First-principles data

PBEsol gives a Ni_V center in VSi2 (space group #180) (remark: not checked against measurements) a formation energy relative to that of Ni's most stable site (extreme V-rich limit, where a native defect costs no energy) of 1.96 eV, a formation energy relative to that of Ni's most stable site (extreme Si-rich limit, where a native defect costs no energy) of 0.00 eV and a formation energy relative to that of Ni's most stable site (chemical potentials midway between their two extremes) of 0.00 eV.
LDA gives polar Pca2₁ Hf0.5Zr0.5O2 containing Gd on 6.25% of cation sites together with compensating O-site vacancies on 1.56% of O sites ((111) thin film under -2% epitaxial strain, equal biaxial, one Hf15Zr15Gd2O63 SQS supercell, single-domain, Cartesian 1 along the longest lattice vector of the polar cell, 3 along +P with fluorite as the zero of polarization) (remark: not checked against measurements) an elastic constant C11 of 424 GPa, an elastic constant C22 of 399 GPa, an elastic constant C33 of 378 GPa, an elastic constant C23 of 141 GPa, an elastic constant C13 of 156 GPa and an elastic constant C12 of 191 GPa.
r2SCAN+rVV10 predicts that a short-circuited Al(001)/KNbO3(001)/Al(001) capacitor with a tetragonal P4mm film (16 cation planes thick, ending in NbO2 below and KO above, fcc Al strained to fit the film, abrupt single-domain model, polarized toward the top interface, at the interface that the polarization points away from) (remark: not checked against measurements; an electrode reconstructed) has a distance from the film's outermost cations to the electrode's first plane of 2.25 Å, a buckling of the electrode's first plane of 0.03 Å, a Bader charge of the nearer half of the electrode of 5.26 e/nm², a mean Bader charge of the film's outermost O of -1.42 e and a greatest height of the film's O beyond its outermost cations of 0.32 Å.
r2SCAN gives wurtzite Al0.67Sc0.33N with Ge on 12.5% of the cation sites and compensating vacancies on 4.17% of the cation sites (stress-free, one quasi-random Al24Sc16Ge6N48 cell, single domain) (remark: not checked against measurements) a piezoelectric constant e33 of 2.20 C/m², a piezoelectric constant e31 of -0.42 C/m², a piezoelectric constant e15 of -0.24 C/m² and a piezoelectric constant e31,f of a clamped film of -1.55 C/m².
PBE0-D3(BJ)//ωB97X-D3(BJ) gives the gas-phase dissociative electron attachment e⁻ + Et2O → OEt + C2H5⁻ (parent molecule: diethyl ether) (remark: not checked against measurements; a structure keeps a stray imaginary mode) a thermochemical threshold energy at 0 K of 3.75 eV.
PBEsol on r2SCAN+rVV10 geometries gives a free-standing (011) film of 8 cation layers cut from polar orthorhombic (Pca21) HfO2 (polar axis c, with 3 × (O replaced by NH) on each face per 37 Å² cell) (remark: not checked against measurements; includes the effect of the field from its faces' net charge) an excess energy per surface area (mean of both faces, relative to the crystal and free NH3 and H2O at 0 K) of 2.879 J/m² and an energy relative to the bulk monoclinic (P21/c) phase and free NH3 and H2O at 0 K of 894.2 meV per cation.
PBE0-D3(BJ)//ωB97X-D3(BJ) gives the gas-phase protolysis GaF3 + N2H4 → Ga(NH2NH)F2 + HF a reaction enthalpy at 298 K of 26.4 kJ/mol.
ωB97M-V//ωB97X-D3(BJ) predicts that the gas-phase dissociative electron attachment e⁻ + FeF(CO)2 → Fe(CO)2⁻ + F (remark: not checked against measurements; a ground state's spin is unsure; spin-contaminated) has a thermochemical threshold energy at 0 K of 4.23 eV.
LDA predicts that Pca2₁ Hf0.5Zr0.5O2 with 9.38% Ce on the cation sites (stress-free, one Zr15Hf14Ce3O64 SQS, monodomain, 1 = long axis, 3 = polarization direction with fluorite as the nonpolar reference) (remark: not checked against measurements) has a piezoelectric constant e33 of -1.71 C/m², a piezoelectric constant e31 of -1.05 C/m², a piezoelectric constant e32 of -1.41 C/m², a piezoelectric constant e15 of -0.09 C/m² and a piezoelectric constant e24 of 0.76 C/m².
ωB97M-V//PBE0-D3(BJ) gives the gas-phase reaction PH3 + HF → PH2F + H2 a reaction enthalpy at 298 K of 9.5 kJ/mol, a Gibbs energy of reaction at 298 K and 1 bar of 12 kJ/mol, a Gibbs energy of reaction at 500 K and 1 bar of 14 kJ/mol and a Gibbs energy of reaction at 700 K and 1 bar of 15 kJ/mol.
DD-RSH-CAM predicts that Rh on Ge's site in diamond-cubic Ge (space group Fd-3m) has a distance from the Rh atom to its nearest neighbour, Ge (charge +1) of 2.39 Å, a displacement of the Rh atom from the lattice site (charge +1) of 0.10 Å, a distance from the Rh atom to its nearest neighbour, Ge (charge 0) of 2.36 Å, a displacement of the Rh atom from the lattice site (charge 0) of 0.05 Å, a distance from the Rh atom to its nearest neighbour, Ge (charge -1) of 2.31 Å and a displacement of the Rh atom from the lattice site (charge -1) of 0.31 Å.
PBEsol on r2SCAN+rVV10 geometries predicts that Al-doped, O-deficient anatase TiO2 (2 Al_Ti + 1 V_O in 12 f.u.) (P1, one SQS, σ_ij = 0, ideal anatase frame with a ≤ b) (remark: not checked against measurements) has a mean Born effective charge of O along a of -2.94 e, a mean Born effective charge of O along b of -2.67 e and a mean Born effective charge of O along c of -2.64 e.
PBE0-D3(BJ)/SMD//B3LYP-D4 with no outer waters gives the aqueous conversion of [Ta(HPO4)(OH)3(H2O)2] (distorted octahedral, singlet, ligand bound by 1 phosphoryl O, protonated at phosphoryl O) to [Ta(HPO4)(OH)3(H2O)] (octahedral, singlet, ligand bound by 2 phosphoryl O, protonated at phosphoryl O) (balanced by liquid water; ligand, in any protonation state: phosphate) (remark: not checked against measurements) a standard Gibbs energy change at 25 °C of -3.9 kJ/mol.
ωB97M-V//ωB97X-D3(BJ) gives gaseous n-C4H10 (name: butane) a change in the cation's energy on relaxing from the neutral's geometry of -1.05 eV.
r2SCAN + transition-state theory with a kT/h prefactor gives an O vacancy near the interface of amorphous SiO2 on amorphous InGaZnO4 (model 2) (1.8 Å into the amorphous SiO2 from interface 2, total charge 0, reaction: the O vacancy + H2 → 2 H on its cations) (remark: one path at one site in one model; not checked against measurements) a log10 of the zero-point-corrected forward rate per second (at 125 °C) of -8.7, a log10 of the zero-point-corrected forward rate per second (at 400 °C) of 0.4, a log10 of the zero-point-corrected reverse rate per second (at 125 °C) of -10.5 and a log10 of the zero-point-corrected reverse rate per second (at 400 °C) of -0.7.
RPBE//rev-vdW-DF2 predicts that SiClF2(ads) → SiF2(ads) + Cl(ads) on Si-terminated tetragonal WSi2(112) (remark: not checked against measurements) has a reaction energy (each species adsorbed separately) of -0.06 eV.
r2SCAN+rVV10//rev-vdW-DF2 predicts that the reaction CH2NHCHC* → CHNHCHC* + H* on Ni(111) (remark: not checked against measurements) has a reaction energy (each species adsorbed separately) of -0.30 eV.
r2SCAN + spin-orbit coupling predicts that BaCu2P4 (space group #70) (structure optimized with r2SCAN, axes chosen so that c > b > a) has a mean Fermi velocity of 4.13 ×10⁵ m/s.
RPBE predicts that a single Ru atom adsorbed on Ta(110) at a biaxial strain of −3% (remark: the same calculation in r2SCAN+rVV10 missed its lab check on metal adatoms) has an adsorption energy from the free atom (negative if bound) of -6.383 eV.
r2SCAN gives shear displacement by [110] across the (001) plane in GeO2 (space group #136) (interplanar spacing 1.44 Å at the slip plane) (remark: not checked against measurements; a relaxation didn't converge; the crystal came apart on this path, so it's no barrier to slip) a unstable stacking fault energy (relaxed only along the normal) of 5476 mJ/m², a fraction of the slip at the energy's maximum (relaxed only along the normal) of 0.46 and a greatest restoring stress (relaxed only along the normal) of 46.99 GPa.
r2SCAN + spin-orbit coupling + Boltzmann transport with a constant mean free path predicts that Pd5HgP (space group #123) (r2SCAN lattice parameters and atomic positions) (remark: not checked against measurements) has a transverse orbital magnetoresistance Δρ/ρ (averaged over three axes, with field times mean free path at 100 T nm) of 1.3 %, a transverse orbital magnetoresistance Δρ/ρ (averaged over three axes, with field times mean free path at 1000 T nm) of 42 %, a longitudinal orbital magnetoresistance Δρ/ρ (averaged over three axes, with field times mean free path at 100 T nm) of 0.64 % and a longitudinal orbital magnetoresistance Δρ/ρ (averaged over three axes, with field times mean free path at 1000 T nm) of 18 %.
CCSD(T)//ωB97X-D3(BJ) gives Ru(CO)2⁺ formation from gas-phase RuH(CO)2 (e⁻ + RuH(CO)2 → Ru(CO)2⁺ + H + 2e⁻) (remark: not checked against measurements) a thermochemical threshold energy at 0 K of 10.18 eV.
PBEsol + Boltzmann transport with electron-phonon scattering gives γ-ZrH (space group P42/mmc) (remark: the same calculation in r2SCAN missed its lab check on Hall coefficients for a constant mean free path; so anisotropic that a polycrystal's value can lie far from the mean) an ordinary weak-field Hall coefficient at 295 K (negative if electron-like) (field along a) of -0.091 ×10⁻¹⁰ m³/C, an ordinary weak-field Hall coefficient at 295 K (negative if electron-like) (field along c) of 2.13 ×10⁻¹⁰ m³/C, an ordinary weak-field Hall coefficient at 295 K (negative if electron-like) (averaged over directions) of 0.650 ×10⁻¹⁰ m³/C and a phonon-limited Hall mobility at 295 K (from the means over directions) of 2.6 cm²/(V s).
rev-vdW-DF2 predicts that the splitting of surface-bound Si2H6 into 2 surface-bound SiH3 fragments on molybdenum(110) with a pre-existing fluorine coverage of 7.1 atoms per nm² (A = 1.12 nm²) (remark: this method missed its lab check on clean surfaces' barriers; the layer rearranges into a higher form than its reference, and a lower one may exist; further bonds break past the saddle) has an energy of the transition state relative to the gas-phase reactant of -2.22 eV.